Computed values

Crystal; Symmetry; System; Functional; Remark; Result
gaseous Zr(GeH3)Cl3⁺; -; doublet, cation of: trichloro(germyl)zirconium; ωB97X-D3(BJ); -; "zero-point energy correction 0.719 eV; lowest harmonic wavenumber ν̃_min 39 1/cm; harmonic wavenumber of the highest-frequency mode 2291 1/cm"
gas-phase ion-pair formation e⁻ + SiHMeCl → SiMeCl⁺ + H⁻ + e⁻; -; -; PBE0-D3(BJ)//ωB97X-D3(BJ); not checked against measurements; Eth (thermochemical, 0 K) 10.32 eV
Si0.5Ge0.5(100)-(2×1), with one H on each dimer atom; -; etch step (*Ge)2(*SiH)GeH + NF2(g) → (*Ge)2(*SiH)Ge• + NHF2(g) (NF2• taking H), 1.22 nm² cell; transition-state theory on HSE06-D3(BJ)//r2SCAN+rVV10; "this method missed its lab check on barriers; one random arrangement of the alloy; semilocal DFT tends to lower or remove radicals' barriers"; "log10(r/s⁻¹) for barrier crossing per vacant site from the gas at 1 Torr and 25 °C -2.1; log10(r/s⁻¹) for barrier crossing per vacant site from the gas at 1 Torr and 250 °C -0.1; log10(r/s⁻¹) for barrier crossing per vacant site from the gas at 1 Torr and 600 °C 1.2; decadic logarithm of the barrier-crossing rate constant in s⁻¹ from the adsorbed state at 25 °C 6.7"
1T-hafnium disulfide; -; H interstitial; DD-RSH-CAM; -; "nearest-neighbour H–S distance, charge state +1 1.36 Å; nearest-neighbour H–Hf distance, charge state -1 2.03 Å"
gaseous GaCl3(py); -; name: trichloro(pyridine)gallium; ωB97X-D3(BJ); -; zero-point energy correction 2.622 eV
c-silicon; -; Ge-vacancy complex, net spin 0 μB at charge +2 and 1 μB at charge +1; hybrid DFT (HSE06); such barriers missed their lab check, and real ones can be far lower; "Marcus barrier for electron capture in charge state +2 1.60 eV; hole capture barrier Eb (classical, CCD, initial charge state q = +1) 0.01 eV; ΔEb for h⁺ capture (Marcus), initial charge state +1 0.01 eV"
pristine Cu(111); -; "bis(ethylcyclopentadienyl)ruthenium adsorbed on a full inhibitor layer of 3-hexyne (bound by hexyne → C6H9* + ½ H2; 2.7 per nm²), less one molecule per cell,, 1.48 nm² cell"; r2SCAN+rVV10; not checked against measurements; energy change on adsorption of the intact molecule (negative if bound) -1.04 eV
Ru3Al2B2; Cmmm; r2SCAN structure, axes c < a < b; hybrid DFT (HSE06); -; areal ballistic conductance for transport normal to the (111) plane 0.529 ×10¹⁵ S/m²
diamond (carbon); -; Mg substitutional; DFT (r2SCAN); -; "net atomic charge of Mg from Bader analysis, defect charge state 0 1.60 e; net atomic charge of Mg from Bader analysis, defect charge state -1 1.60 e; net atomic charge of Mg from Bader analysis, defect charge state -2 1.61 e"
the gas-phase reaction CH3CH2OH → CH3CHOH + H; -; -; rev-vdW-DF2//PBE0-D3(BJ); not checked against measurements; ΔH_rxn at 298 K 384.6 kJ/mol
bare C54-phase TiSi2(001); -; "surface Ti atom (bonded to 8 Si, and to N of the adsorbate; 0.2 Å above the adsorbate-free surface's top heavy atom; one of 2 alike) beside intact adsorbed HfCp(NMe2)3, coverage 0.64 per nm²"; PBEsol ΔSCF on r2SCAN+rVV10 geometries; "its lab check passed, but had no case like this; the thin slab distorts; the surface is metastable, as it has a lower form; partly dissociated, with a bond stretched by over 18%; its calibration, in a metal, may not carry over"; Ti 2p3/2 core-level binding energy (CLBE, Fermi-level reference, aligned to one measured peak) 454.05 eV
Ge(100)-(2×1), with one OH and one H on each dimer, and every OH on the same side of the row; -; "band of the C-H stretch of CH2 bonded to C and N (mixed with the symmetric C-H stretch of CH3 bonded to N; the lower in wavenumber of 2 such; one mode per cell) at the reacting site after the step O-H* + Hf(NEtMe)4 → O-Hf(NEtMe)3* + HNEtMe, 1.3 nm² cell"; r2SCAN+rVV10; the product may have lower forms; "wave number (harmonic) 2938 1/cm; anharmonic vibrational frequency in the Morse approximation 2804 1/cm"
aqueous Si-N bond rupture in the Si(OSiH3)3-NHSiH3 cluster model of Si oxynitride with H3PO4 as the etching species; -; 3 further explicit waters, etchant at 1 mol/L, associative path; ωB97M-V/C-PCM//B3LYP-D4; "this method missed its lab check; ωB97M-V's Si-N barriers are far below those from measured etch rates"; "largest free energy barrier at 25 °C measured from the reactants or any preceding minimum 60.5 kJ/mol; log10 of the per-bond transition state theory rate in s⁻¹ at 25 °C in 1 M etchant 2.2"
OH-terminated amorphous SiO2 (4.1 OH nm⁻²); -; "MoCl5 adsorbed on a full inhibitor layer of methanesulfonic acid (bound by MeSO3H + OH* → CH3SO3* + H2O; 3.4 per nm²), 1.45 nm² cell"; rev-vdW-DF2//r2SCAN+rVV10; "not checked against measurements; one patch of a glass that a learned potential made; the slab has a lower form"; energy change on adsorption of the intact molecule (negative if bound) -0.61 eV
zinc-blende ZnSe; -; missing Se atom paired with the H interstitial, charge +1, C2v symmetry, local vibrational mode: the 2nd highest of 3, a bend or wag of H across its bonds to Zn and Zn; HSE06 at r2SCAN's lattice; -; harmonic wavenumber for a supercell of 64 lattice sites with single-k-point sampling 778 1/cm
the reaction SiF2CH3* → CH3* + SiF2* on Si-terminated tetragonal WSi2(112); -; -; rev-vdW-DF2; not checked against measurements; ΔEr (each adsorbed species calculated separately) -0.16 eV